DFT results

We ran r2SCAN meta-GGA on Mn substituting for Zn in cubic Cu₆ZnO₈ (Fm3̄m, cubic) (1 in 4) (remark: doubtful: the cells may be in different spin or electronic states, so their differences needn't come from the stated change) and found that its DOS within ~0.4 eV of E_F is 0.351 states/eV per atom.
We ran r2SCAN meta-GGA on In substituting for Sn in TiRhCoSn (F-43m) (1 in 8) (remark: not the ground state) and found that its DOS within ~0.4 eV of E_F is 0.270 states/eV per atom, its spin polarization near E_F is 81.43 %, its cell spin magnetic moment is 15 μB and its maximum spin magnetic moment on a single atom is 1.623 μB.
We ran GAM on trigonal dipalladium silicide (P31m, trigonal) and found that its DOS within ~0.4 eV of E_F is 0.221 states/eV per atom.
We ran WC on hexagonal RuCo₅Cu₂ (P6̄m2, hexagonal) and found that its DOS within ~0.4 eV of E_F is 1.004 states/eV per atom, its spin polarization near E_F is -35.43 % and its maximum spin magnetic moment on a single atom is 1.589 μB.
When a neutral Au-on-Pd antisite (site 3 of 3) in monoclinic Pd₅Au (C2/m, monoclinic) (36-atom cell) is calculated with HISS, the DOS within ~0.4 eV of E_F is 1.005 states/eV per atom.
When rhombohedral MnNiSTe (R3m, rhombohedral) is calculated with r2SCAN meta-GGA, the DOS within ~0.4 eV of E_F is 0.461 states/eV per atom, the spin polarization near E_F is 32.07 % and the maximum spin magnetic moment on a single atom is 4.097 μB.
When Ca substituting for Sr (next to 4 In and 3 Sn) in monoclinic Sr₂InSn (P2₁/m, monoclinic) (1 in 16) is calculated with HSE06 hybrid DFT, the DOS within ~0.4 eV of E_F is 0.418 states/eV per atom.
When Sc substituting for Ti (next to 4 Co, 4 Mo and 6 Ti) in tetragonal Ti₄MoCo₃ (P4/mmm, tetragonal) (1 in 16) is calculated with GGA-PBEsol, the DOS within ~0.4 eV of E_F is 0.999 states/eV per atom.
We ran r2SCAN meta-GGA on a neutral Rh-on-Ir antisite (site 1 of 2) in hexagonal MoIr₆Rh (P6̄m2, hexagonal) (24-atom cell) and found that its DOS within ~0.4 eV of E_F is 0.970 states/eV per atom.
When Cu substituting for Ni in Cu3Au-type Ni₃Sn (1 in 24) is calculated with r2SCAN meta-GGA, the DOS within ~0.4 eV of E_F is 0.651 states/eV per atom.
We ran r2SCAN meta-GGA on Pb substituting for In in tetragonal NbIn (I4/mmm, tetragonal) (1 in 12) (remark: doubtful: the cells may differ in a second way, such as a distortion that only some of them made, so their differences needn't come from the stated change) and found that its DOS within ~0.4 eV of E_F is 0.553 states/eV per atom.
When orthorhombic Sc₅PBiAs₃ (Imm2, orthorhombic) is calculated with GGA-PBEsol, the DOS within ~0.4 eV of E_F is 0.211 states/eV per atom and the ΔH_mix relative to Sc₅PBi₄ (Immm) and Sc₅PAs₄ (Immm) is 24.80 meV per atom.